Computed values

1. amorphous multicomponent oxide with In, Ga and Zn cations in a mole ratio of 3:2:1, Ga atom (neighbours O at 1.80, 1.81, 1.91 and 2.08 Å; nearest metal Ga at 3.08 Å; 2.22 Å from the defect) at an O vacancy (charge +2; the missing O was bonded to 1 In, 1 Ga and 1 Zn; nearest metals Ga at 2.2 Å, In at 2.5 Å, Zn at 2.6 Å, In at 3.1 Å and Ga at 3.5 Å): DFT (r2SCAN) (remark: such values missed their lab check; a learned potential made the glass) quadrupole coupling C_Q of ⁷¹Ga 38.2 MHz, field-gradient asymmetry η 0.80
2. Si(100)-(2×1) surface with every surface dimer terminated by one Cl per atom, etch step (*Si)2(*SiCl)SiCl + H(g) → (*Si)(*SiCl)SiHCl + *Si• (H• breaking the Si-Si back bond), 1.18 nm² slab cell: RPBE//r2SCAN+rVV10 (remark: r2SCAN+rVV10 missed its lab check on barriers; semilocal DFT tends to lower or remove radicals' barriers; the saddle may be that of another motion) activation barrier (from the adsorbed state) 0.08 eV, transition-state energy (relative to the separated reactants) 0.15 eV, reverse barrier 0.75 eV, overall barrier (largest rise from any state to a later one) 0.15 eV
3. Pca2_1 HfO2:(Y,Gd) with 6.25% Y and 6.25% Gd on the cation sublattice and 3.12% charge-compensating V_O on the O sublattice, cell relaxed to zero stress, single Hf28Y2Gd2O62 SQS, all units switched together through Pbcm, oxygen penetrating the cation planes: DFT (r2SCAN) (remark: not checked against measurements) switching barrier 190.1 meV per formula unit, energy of the reversed state relative to the start, with the dopants left in place 23.9 meV per formula unit, spontaneous polarization (half the charge switched along c) 70.1 μC/cm²
4. Nb/Cu(111) (single adatom, B step, triangular microfacet): transition-state theory on PBEsol with r2SCAN+rVV10's prefactor (remark: the same calculation in r2SCAN+rVV10 missed its lab check on barriers; the adatom is metastable, as it's lower once it enters or rearranges the surface; functionals disagree on its spin; only a scale, as the barrier is under 3 kT) rate per path of hopping on the terrace (25 °C) 2.6e+11 s⁻¹, rate per path of hopping on the terrace (100 °C) 3.6e+11 s⁻¹, rate per path of hopping on the terrace (250 °C) 5.2e+11 s⁻¹, rate per path of hopping on the terrace (400 °C) 6.4e+11 s⁻¹
5. uncovered (110) face of molybdenum, C atom (bonded to H and 2 C, and to Mo of the surface; one of 2 alike) of intact adsorbed CoCp2, θ = 0.89 nm⁻²: r2SCAN ΔSCF on r2SCAN+rVV10 geometries (remark: its lab check passed, but had no case like this; partly dissociated, with a bond stretched by over 18%) core-level C 1s binding energy (from the Fermi level, calibrated to one measured line) 283.65 eV
6. α-cristobalite SiO2(101) surface with 4.9 single silanol groups per nm², band of the O-H stretch of OH bonded to Si (one mode per cell) at the reacting site after the step O-HfCl3* + H2O2 → O-HfCl2(OOH)* + HCl (earlier: HfCl4 binds at O-H and loses Cl as HCl), 1.6 nm² per periodic cell: DFT (PBEsol) (remark: not checked against measurements; the product may have lower forms; rough, from few k-points) infrared intensity (per cell, summed over both in-plane directions) 420 km/mol
7. the gas-phase dissociative ionization e⁻ + AsMe2(SiMe3) → AsMe2 + SiMe3⁺ + 2 e⁻: ωB97M-V//ωB97X-D3(BJ) (remark: not checked against measurements) thermochemical threshold energy at 0 K 8.92 eV
8. amorphous indium zinc oxide with an atomic In:Zn ratio of 2:1, O atom (of a hydroxyl; neighbours Zn at 2.12 Å (which has 4 O), In at 2.13 Å (5 O), In at 2.25 Å (6 O); H at 1.023 Å; 1.02 Å from the defect) at interstitial H (charge +1; as a hydroxyl; nearest metals In at 2.6 Å, In at 2.7 Å, In at 2.7 Å, Zn at 2.8 Å and In at 2.9 Å): r2SCAN ΔSCF (remark: a learned potential made the glass; includes a lasting rearrangement of the glass; without the cell's charged background, about 0.2 eV higher per unit of positive charge) core-level O 1s binding-energy shift (relative to its element's mean in the defect-free film) 1.38 eV